DFT results

Ga8SbAs7 (F-43m), (110) surface; r2SCAN meta-GGA (remark: on the GaAs side of (110), C next to Ga, H to As); adsorption energy ΔE_ads of CH₄ dissociated into neighboring fragments, calculated with r2SCAN: 0.67 eV
NdGaSb2 (I-42d), (118) surface; r²SCAN+rVV10; surface energy σ: 0.91 J m-2